Calculated properties

1. fluorinated m-HfO<sub>2</sub>(-111) slab with 18.3 F atoms per nm² of surface, surface Hf atom (bonded to 4 F and 4 O; 2.2 Å below the adsorbate-free surface's top heavy atom) beside intact adsorbed SiH3(NiPr2), adsorbed at a surface density of 0.76 × 10¹⁴ per cm²: r2SCAN ΔSCF on r2SCAN+rVV10 geometries (remark: its lab check passed, but had no case like this; the surface is metastable, as it has a lower form; a bond of the surface opens; less sure for a transition metal in a compound) Hf 4f7/2 BE shift from the substrate line (initial-state part only) 0.66 eV